Computed values

Within r²SCAN with semicore states, an O atom (bonded to 1 In and 2 Ga at 1.84 to 2.11 Å) in amorphous InGaZnO4 of low density (5.53 g/cm³) (defect-free, quenched sample 8) (remark: such values missed their lab check; a learned potential made the glass) is found to have a quadrupole coupling C_Q of ¹⁷O of 5.34 MHz.
An O atom (bonded to 2 In and 2 Zn; 2.76 Å from the defect) at interstitial H (charge +1; as a hydroxyl; nearest metals Ga at 2.5 Å, Zn at 2.5 Å, Zn at 2.6 Å, Zn at 2.7 Å and In at 2.8 Å) in amorphous multicomponent oxide with In, Ga and Zn cations in a mole ratio of 1:1:4 was studied in LAK on r²SCAN geometries (remark: such values missed their lab check; a learned potential made the glass; the sign means little, as η is near 1), where its quadrupole coupling C_Q of ¹⁷O equals -2.85 MHz.
An O atom (bonded to 2 In and 1 Ga at 1.84 to 2.38 Å) in non-crystalline In-Ga oxide of metal composition In:Ga = 3:1 (defect-free, quenched sample 1) was studied in DFT-r2SCAN (remark: such values missed their lab check; a learned potential made the glass), where its quadrupole coupling C_Q of ¹⁷O equals 5.21 MHz and its field-gradient asymmetry η equals 0.23.
Within HSE06 on r²SCAN geometries, an O atom (bonded to 2 In and 2 Zn; 3.13 Å from the defect) at an O vacancy (charge +2; the missing O was bonded to 4 Zn; nearest metals Zn at 2.2 Å, Zn at 2.3 Å, Zn at 2.5 Å, Zn at 2.6 Å and Zn at 2.7 Å) in amorphous multicomponent oxide with In, Ga and Zn cations in a mole ratio of 1:3:6 (remark: such values missed their lab check; a learned potential made the glass) is found to have a quadrupole coupling C_Q of ¹⁷O of -2.38 MHz.
An O atom (bonded to 2 In and 2 Zn at 1.89 to 2.29 Å) in amorphous multicomponent oxide with In, Ga and Zn cations in a mole ratio of 2:1:1 (defect-free, quenched sample 5) was studied in LAK on r²SCAN geometries (remark: such values missed their lab check; a learned potential made the glass), where its quadrupole coupling C_Q of ¹⁷O equals 2.49 MHz.
An O atom (bonded to 2 In and 1 Ga; 2.48 Å from the defect) at an O vacancy holding one H (charge +1; as H on metal; the missing O was bonded to 2 In, 1 Ga and 1 Zn; nearest metals Ga at 2.0 Å, Zn at 2.2 Å, In at 2.4 Å, In at 2.6 Å and In at 2.8 Å) in amorphous multicomponent oxide with In, Ga and Zn cations in a mole ratio of 4:1:1 was studied in DFT-r2SCAN (remark: such values missed their lab check; a learned potential made the glass), where its quadrupole coupling C_Q of ¹⁷O equals 5.82 MHz and its field-gradient asymmetry η equals 0.23.
An O atom (bonded to 2 In and 1 Ga at 1.85 to 2.21 Å) in amorphous In-Ga-Zn oxide (In:Ga:Zn = 2:3:1) (defect-free, quenched sample 1) was studied in r²SCAN with semicore states (remark: such values missed their lab check; a learned potential made the glass), where its quadrupole coupling C_Q of ¹⁷O equals -4.28 MHz.
An O atom (bonded to 2 In and 2 Zn at 1.93 to 2.45 Å) in amorphous multicomponent oxide with In, Ga and Zn cations in a mole ratio of 1:1:2 (defect-free, quenched sample 6) was studied in LAK on r²SCAN geometries (remark: such values missed their lab check; a learned potential made the glass), where its quadrupole coupling C_Q of ¹⁷O equals -3.26 MHz.
An O atom (bonded to 1 In and 2 Ga at 1.82 to 2.14 Å) in amorphous multicomponent oxide with In, Ga and Zn cations in a mole ratio of 2:2:1 (defect-free, quenched sample 5) was studied in HSE06 on r²SCAN geometries (remark: such values missed their lab check; a learned potential made the glass; the sign means little, as η is near 1), where its quadrupole coupling C_Q of ¹⁷O equals -4.86 MHz.
Within HSE06 on r²SCAN geometries, an O atom (bonded to 2 In and 1 Zn; 3.08 Å from the defect) at an O vacancy holding one H (charge -1; as H on metal; the missing O was bonded to 1 In and 3 Zn; nearest metals Zn at 1.5 Å, Zn at 1.7 Å, Zn at 1.8 Å, Zn at 2.6 Å and Zn at 2.9 Å) in non-crystalline In-Zn oxide of metal composition In:Zn = 1:3 (remark: such values missed their lab check; a learned potential made the glass; metals trap two of the electrons, and in HSE06 such forms are almost never as stable as charge +1) is found to have a quadrupole coupling C_Q of ¹⁷O of 5.12 MHz.
Within DFT-r2SCAN, an O atom (bonded to 1 In and 3 Zn; 3.36 Å from the defect) at an O vacancy holding two H (charge +2; as one H on metal and a hydroxyl; the missing O was bonded to 3 In and 1 Zn; nearest metals Zn at 1.9 Å, In at 2.2 Å, In at 2.2 Å, In at 2.7 Å and Zn at 3.3 Å) in non-crystalline In-Zn oxide of metal composition In:Zn = 1:1 (remark: such values missed their lab check; a learned potential made the glass; the structure isn't a minimum in HSE06) is found to have a quadrupole coupling C_Q of ¹⁷O of 2.37 MHz and a field-gradient asymmetry η of 0.57.
Within DFT-r2SCAN, an O atom (bonded to 1 In and 2 Ga; 3.64 Å from the defect) at an O vacancy (charge 0; the missing O was bonded to 3 In; nearest metals In at 1.8 Å, In at 2.0 Å, In at 2.6 Å, Ga at 3.4 Å and Ga at 4.0 Å) in amorphous multicomponent oxide with In, Ga and Zn cations in a mole ratio of 1:2:1 (remark: such values missed their lab check; a learned potential made the glass; includes a lasting rearrangement of the glass) is found to have a quadrupole coupling C_Q of ¹⁷O of 5.11 MHz and a field-gradient asymmetry η of 0.82.